Simulation summary

PBEsol run on CrB-type niobium monoboride in Cmcm, O on the B site, 1/14 substitution finished: substitution energy = -0.04 eV